Simulation summary

DFT (r2SCAN) predicts that Zn4ZrMg (P6/mmm) has a Zr 4d contribution to N(EF) in states per eV per Zr atom of 0.89 and a Zn 3d contribution to N(EF) in states per eV per Zn atom of 0.009.
DFT (r2SCAN) predicts that CeAsO4F (Pnma) has an average atomic basin volume of cerium from Bader analysis of 15.1 Å³, an average atomic basin volume of arsenic from Bader analysis of 7.9 Å³, an average atomic basin volume of oxygen from Bader analysis of 16.0 Å³ and an average atomic basin volume of fluorine from Bader analysis of 15.5 Å³.
DFT (r2SCAN) predicts that ScCeSi3 (Cmcm) has a volume per atom of 19 Å³ per atom.
r²SCAN+U predicts that V2CuSrO7 (Pnma) has an opposite-spin valence band edge below the VBM of 0.25 eV and an onset of opposite-spin states above the bottom of the conduction band of 0.89 eV.
DFT (r2SCAN) predicts that TcCrY2Si2C (Cm) has an average atomic basin volume of yttrium from Bader analysis of 14.9 Å³, an average atomic basin volume of chromium from Bader analysis of 12.2 Å³, an average atomic basin volume of technetium from Bader analysis of 18.9 Å³, an average atomic basin volume of silicon from Bader analysis of 20.9 Å³ and an average atomic basin volume of carbon from Bader analysis of 14.2 Å³.
r²SCAN+U gives CaMo2O4 (Cmcm) an energy separation to the next valence band of the same spin of 0.04 eV.
DFT (r2SCAN) gives SnAg2La2 (Immm) a real permittivity ε′ at 633 nm of -2.1 and an imaginary permittivity ε″ at 633 nm of 16.
DFT (r2SCAN) predicts that Zn3CoHf (P21/m) has a volume per atom of 15 Å³ per atom.